DFT results

compound; symmetry; system; method; remark; energy of substitution [eV]
Bi2Ge3O9; P6_3/m; selenium-for-germanium substitution, on 1 of 6 sublattice sites; HSE06; -; 4.32
super-Cmcm InSb; -; hafnium-for-indium substitution (site 1 of 2), on 1 of 12 sublattice sites; HSE06; -; -0.12
CuAu-ordered CuAlSe2; P-4m2; zinc-for-copper substitution, on 1 of 8 sublattice sites; vdW-DF2; doubtful: it includes the strain energy of another functional's geometry; 0.70
Mg3YRhNi7; R3m; Co substituting for Rh, 1 in 4; SevenNet-l3i5 (machine-learned potential); -; 0.76
Nb2AlC MAX phase; -; manganese-for-aluminum substitution, on 1 of 8 sublattice sites; PBEsol; -; 1.80
LiAgGa2Se4; I-4; tellurium-for-selenium substitution, on 1 of 20 sublattice sites; r²SCAN+D3(BJ); -; 0.64
stannite-type Cu2CdSiTe4; -; rhenium-for-cadmium substitution, on 1 of 4 sublattice sites; PBEsol; doubtful; 3.89
ilmenite-type ZnSiO3; -; boron-for-zinc substitution, on 1 of 8 sublattice sites; HSE06; doubtful: it includes the strain energy of another functional's geometry; 2.57
quartz-type GeO2; -; tellurium-for-germanium substitution, on 1 of 9 sublattice sites; r²SCAN; doubtful: two programs disagree under PBEsol; 3.12
Y4SiPTe2; P2/m; indium-for-silicon substitution, on 1 of 4 sublattice sites; PBEsol; -; 1.52
Bi6MoO12; R-3; phosphorus-for-oxygen substitution (next to 2 Bi), on 1 of 24 sublattice sites; PBEsol; -; 5.15
LaPtSn2; P2_1/m; aluminum-for-tin substitution (site 1 of 3), on 1 of 16 sublattice sites; PBEsol; -; -0.14
Mg2Cd2S3Se; P3m1; iodine-for-sulfur substitution (site 2 of 3), on 1 of 12 sublattice sites; HSE06; doubtful: it includes the strain energy of another functional's geometry; 2.43
Ca4Zn3Sn; R-3m; gallium-for-zinc substitution (8-fold site), on 1 of 12 sublattice sites; HSE06; -; -0.68
CuGa3As2Se2; P-4m2; sulfur-for-arsenic substitution, on 1 of 8 sublattice sites; SCAN+rVV10; doubtful: it includes the strain energy of another functional's geometry; 0.30
orthorhombic MgSiN2; -; antimony-for-magnesium substitution, on 1 of 8 sublattice sites; r²SCAN; -; 6.87
CsLaSTe; R3m; lutetium-for-lanthanum substitution, on 1 of 13 sublattice sites; PET-MAD-S 1.6 (machine-learned potential); -; 0.87
Ga3Al5N7P; P3m1; Sc substituting for Al (site 1 of 5), 1 in 15; r²SCAN+D3(BJ)-ATM; -; -0.50
Ca2Pt4Zn3Sn; P-4m2; indium-for-zinc substitution (5-fold site), on 1 of 12 sublattice sites; r²SCAN; -; 0.11
M'-YTaO4; -; rhodium-for-yttrium substitution, on 1 of 4 sublattice sites; LDA; doubtful: it includes the strain energy of another functional's geometry; 9.28
UNi4Zn; F-43m; gallium-for-zinc substitution, on 1 of 4 sublattice sites; r²SCAN+SOC; doubtful: it includes the strain energy of another functional's geometry; -0.17
Cu2HgSnS4; I-42m; Ge substituting for Cu, 1 in 8; PBEsol; -; 1.70
FeCo2NiB4; Pm; C substituting for B (site 3 of 4), 1 in 16; PBEsol; -; 2.17
TaNbMo2S8; Pmm2; bismuth-for-niobium substitution, on 1 of 4 sublattice sites; rVV10; -; 4.39